Simulation summary

At the DFT (PBEsol) level, ReRh2Pt (space group #99) shows a calculated VBM–CBM gap of 0.00 eV.
At the VASP (PBEsol with hybrid band edges) level, GaSb–20% GaAs solid solution with 10^19 cm⁻³ Zn doping, grown at 450 °C (anion share 0.3) (remark: in holes, at the solubility limit) shows a log10 doping limit (cm⁻³) of 19.71.
According to r2SCAN meta-GGA, Ac2MgNi2 (space group #127) has a net spin moment of 0.00 μB per atom.
According to r2SCAN+rVV10, PtBiSb (space group Pca21) has an average volume per atom of 24.1 Å³/atom.